First-principles data

1. RhSi (space group P213), B20 structure, in shear on (001) along [010], other stresses relaxed: DFT-PBEsol (remark: the same calculation in r2SCAN missed its lab check) ideal shear strength (first maximum of the true stress) 11.1 GPa
2. trigonal HfS2 (space group P-3m1, trigonal), 1T, (0001)[-1100] shear deformation, relaxed-stress conditions for all other components: r2SCAN+rVV10 (remark: this method missed its lab check; the indices depend on the axes' setting, which may be turned 180° about c from the usual one) ideal shear strength (first maximum of the true stress) 0.91 GPa, τ_ideal/G 0.089
3. cubic NbN (space group Fm-3m, cubic), relaxed shear on the (110) plane in the [1-10] direction at a fixed hydrostatic pressure of −2 GPa, stress and strain measured from equilibrium at that pressure: DFT-r2SCAN (remark: not checked against measurements; in r2SCAN the structure is unstable, or nearly so, even before it's strained; earlier instabilities weren't tested) ideal shear strength (first maximum of the true stress) 24.5 GPa, critical engineering shear strain at the stress peak 17.5 %
4. orthorhombic Ag3Sn (space group Pmmn, orthorhombic), Strukturbericht D0_a, b < c < a setting, shearing along [010] on (001), other stresses held at zero: DFT-PBEsol (remark: the same calculation in r2SCAN missed its lab check) ideal shear strength (first maximum of the true stress) 2.78 GPa
5. hexagonal ZnO (space group P63mc, hexagonal), wurtzite, (0001)[1-100] shear at a fixed hydrostatic pressure of 8 GPa, other stress components relaxed, stress and strain relative to the hydrostatic state: DFT-r2SCAN (remark: not checked against measurements) ideal shear strength (first maximum of the true stress) 6.09 GPa, critical engineering shear strain at the stress peak 31.5 %
6. MoSi2 (space group P6222), C40 structure, in shear on (0001) along [-12-10], other stresses relaxed: RPBE (remark: the same calculation in r2SCAN missed its lab check; treated as a metal, though r2SCAN gives it a small gap) ideal shear strength (first maximum of the true stress) 23.2 GPa
7. Ag (space group Fm-3m), in shear on (111) along [1-10], other stresses relaxed: DFT-PBEsol (remark: the same calculation in r2SCAN missed its lab check) ideal shear strength (first maximum of the true stress) 1.79 GPa
8. cubic ZrN (space group Fm-3m, cubic), shear plane (111), shear direction [1-10], remaining stresses zero: RPBE (remark: the same calculation in r2SCAN missed its lab check) ideal shear strength (first maximum of the true stress) 25.2 GPa
9. cubic Mo3Al (space group Pm-3n, cubic), Cr3Si-type crystal, [010] shear loading on (001), cell otherwise free to relax: DFT-r2SCAN (remark: this method missed its lab check) ideal shear strength (first maximum of the true stress) 24.1 GPa, τ_ideal/G 0.216